Mg$_{5}$Cu$_{2}$O$_{7}$ (space group No. 12) | PBEsol | mass density: 4.602 g/cc | mean NN distance: 2.088 angstrom | length of lattice vector a: 9.446 angstrom | b-axis length: 4.189 angstrom | c-axis lattice parameter: 6.634 angstrom | β angle of the conventional unit cell: 97.54 °
Lu3AsSe3 (space group R3m) | r2SCAN | mass density: 8.313 g/cc | mean NN distance: 2.765 angstrom | length of lattice vector a: 8.680 angstrom | c-axis lattice parameter: 7.684 angstrom | average distance from the Lu site to its 14 nearest neighbors: 3.410 angstrom
TaHfN$_{2}$ (space group No. 156) | r2SCAN | mass density: 11.62 g/cc | mean NN distance: 2.034 angstrom | length of lattice vector a: 3.283 angstrom | c-axis lattice parameter: 17.79 angstrom | average distance from the Hf site to its 4 nearest neighbors: 2.082 angstrom
ordered EuIn$_{0.5}$Al$_{1.5}$ (space group No. 166) | PBEsol | mass density: 6.241 g/cc | mean NN distance: 3.016 angstrom | length of lattice vector a: 5.687 angstrom | c-axis lattice parameter: 14.24 angstrom | average distance from the In site to its 6 nearest neighbors: 2.886 angstrom